Simulation summary

TiN (100), bare, reaction Ru(tmm)(CO)3 → Ru(tmm)(CO)2* + CO* (Ru(tmm)(CO)3 = tricarbonyl(trimethylenemethane)ruthenium) at a full inhibitor layer of pyrrole (bound by pyrrole → C4H4N* + ½ H2; 3.9 per nm²), less one molecule per cell,, slab cell with a surface area of 1.78 nm²
functional: rev-vdW-DF2//r2SCAN+rVV10
remark: not checked against measurements; the inhibitors move aside, over an unknown barrier
ΔE_rxn (separated reactants → adsorbed products): 0.36 eV

amorphous SiO2 with 4.1 OH per nm², reaction [C4H10O2Si]H* + Hf(NMe2)4 → [C4H10O2Si]Hf(NMe2)3* + HNMe2 (Hf(NMe2)4 = tetrakis(dimethylamido)hafnium) at a full inhibitor layer of butyltrihydroxysilane (bound by Si(nBu)(OH)3 + H* → SiC4H11O2* + H2O; 2.8 per nm²), less one molecule per cell,, 1.45 nm² cell
functional: r2SCAN+rVV10
remark: not checked against measurements; one patch of a glass that a learned potential made; the slab has a lower form
ΔE_rxn (separated reactants → adsorbed products): -2.56 eV
reaction energy including product desorption, relative to the separated reactants: -1.40 eV

reaction Rh(acac)(cod)* + O* → Rh(cod)* + CH3C(O)2CHC(CH3)O* on Rh(211), acac: acetylacetonate, cod: 1,5-cyclooctadiene
functional: rev-vdW-DF2
remark: this method puts whole depositions too far uphill
surface reaction energy ΔE, each adsorbate in its own cell: -0.50 eV

Y2Si2O7 in the amorphous state, reaction Si-O + H2O → Si-OH + H-O of one molecule with one Si-O bond, scission of one typical 1.64 Å bond, first shell of attacked Si: 4 O, of departing O: 1 Si + 2 Y, O-centered angles involving this bond 97° and 124°
functional: rev-vdW-DF2 on r2SCAN+rVV10 geometries
remark: the same calculation in r2SCAN+rVV10 missed its lab check on reaction energies; a learned potential made the glass; other bonds change too; the search is unsure in glasses with a metal
overall reaction energy from the free gas molecule and guest-free glass to the product (negative if downhill): 0.47 eV

the reaction CH3CHOH* → CH2CHOH* + H* on W(110)
functional: RPBE//rev-vdW-DF2
remark: not checked against measurements
surface reaction energy ΔE, each adsorbate in its own cell: -0.49 eV

CH3N* dissociation to CH3* + N* at the (111) surface of nickel
functional: r2SCAN+rVV10//rev-vdW-DF2
remark: not checked against measurements
surface reaction energy ΔE, each adsorbate in its own cell: 0.33 eV

HfAl2O5 in the amorphous state, reaction Al-O + NH3 → Al-NH2 + H-O of one molecule with one Al-O bond, scission of one typical 1.79 Å bond, first shell of attacked Al: 4 O, of departing O: 1 Al + 2 Hf, O-centered angles involving this bond 120° and 128°
functional: r2SCAN on r2SCAN+rVV10 geometries
remark: the same calculation in r2SCAN+rVV10 missed its lab check on reaction energies; a learned potential made the glass; other bonds change too; the search is unsure in glasses with a metal; the attacked bond doesn't fully break
overall reaction energy from the free gas molecule and guest-free glass to the product (negative if downhill): 1.83 eV

bare Mo(110), reaction MoO2(acac)2 → MoO(acac)2* + O* (MoO2(acac)2 = bis(acetylacetonato)dioxomolybdenum) at a full inhibitor layer of butanethiol (bound by BuSH → C4H9S* + ½ H2; 5.9 per nm²), less one molecule per cell,, 1.54 nm² cell
functional: rev-vdW-DF2//r2SCAN+rVV10
remark: not checked against measurements; the inhibitors move aside, over an unknown barrier
ΔE_rxn (separated reactants → adsorbed products): -0.69 eV

C54-TiSi2(111), Si-terminated: cyclo[CH(SiH)CHCHCHCH]* → cyclo[CH(Si)CHCHCHCH]* + H*
functional: optB88-vdW//rev-vdW-DF2
remark: not checked against measurements
surface reaction energy ΔE, each adsorbate in its own cell: 0.10 eV

scission of SiICH2CHCH2* into SiCH2CHCH2* and I* on the (011) face of IrSi terminated by Si (axes b < a < c)
functional: RPBE//rev-vdW-DF2
remark: not checked against measurements
surface reaction energy ΔE, each adsorbate in its own cell: -0.35 eV

bare Cu(111), reaction Ru(EtCp)2 → C14H17Ru* + H* (by C-H scission; Ru(EtCp)2 = bis(ethylcyclopentadienyl)ruthenium) at a full inhibitor layer of methanethiol (bound by MeSH → CH3S* + ½ H2; 6.1 per nm²), 1.48 nm² cell
functional: r2SCAN+rVV10
remark: not checked against measurements; a surface atom is drawn up, over an unknown barrier
ΔE_rxn (separated reactants → adsorbed products): 0.83 eV

amorphous hydrogenated silicon carbonitride (a-SiCN:H) containing 39 at.% hydrogen (Si36N22C28H54 model), reaction Si-N + NH3 → Si-NH2 + H-N of one molecule with one Si-N bond, at one 1.77 Å bond chosen for its low-energy transition state, attacked Si coordinated by 2 N and 2 C, leaving N by 1 H and 2 Si at 116° and 118° to that bond
functional: rev-vdW-DF2 on r2SCAN+rVV10 geometries
remark: the same calculation in r2SCAN+rVV10 missed its lab check on reaction energies; the glass is a bond-switching model
overall reaction energy from the free gas molecule and guest-free glass to the product (negative if downhill): -0.15 eV

Al(CH3CH(CH2)CH3)I* → AlI* + CH3CH(CH2)CH3* on the Al-terminated γ-TiAl(110) surface
functional: optB88-vdW//rev-vdW-DF2
remark: this method puts whole depositions too far uphill
surface reaction energy ΔE, each adsorbate in its own cell: 0.35 eV

bond scission of adsorbed CH2NC that gives CH2* and CN* on the Si-terminated (111) surface of CoSi2
functional: RPBE//rev-vdW-DF2
remark: not checked against measurements
surface reaction energy ΔE, each adsorbate in its own cell: -0.12 eV

amorphous Hf2Si2O5N2, reaction Hf-N + HF → Hf-F + H-N of one molecule with one Hf-N bond, at one 2.22 Å bond picked as typical, with the attacked Hf bonded to 3 O and 4 N, and the leaving N to 4 Hf at angles of 94°, 112° and 113° to the bond
functional: r2SCAN on r2SCAN+rVV10 geometries
remark: the same calculation in r2SCAN+rVV10 missed its lab check on reaction energies; a learned potential made the glass; other bonds change too; the search is unsure in glasses with a metal; the molecule splits at another bond first; the attacked bond doesn't fully break
overall reaction energy from the free gas molecule and guest-free glass to the product (negative if downhill): -0.57 eV

hydrogen-covered Si(001)-(2×1) surface, apart from the reaction site, with one gallium atom in the nearest equivalent top-layer site that has no bond to the reaction site, reaction Cl* + H* → HCl(g) (recombinative desorption) at neighbouring atoms of two dimers in one row (Si-Cl and Si-H), no hydrogen adsorbed on gallium, 2.36 nm^2 supercell
functional: r2SCAN+rVV10
remark: not checked against measurements
reaction energy to the separated products: 3.16 eV